crystal  space group  case  theory  calculated minimum direct band gap [eV]
monoclinic MgCd3S2Te2  Cm, no. 8  (010) slab, thickness t = 10.9 Å  hybrid DFT (HSE06)  2.534
GeTe2  I-42d  (110) surface, 10.3 Å film  DFT (PBEsol)  0.493
orthorhombic BaAu2SnS4  I222, no. 23  -  MS0  1.719
tetragonal KGaPo2  I4/mcm, no. 140  -  r2SCAN+D3(BJ)-ATM  0.781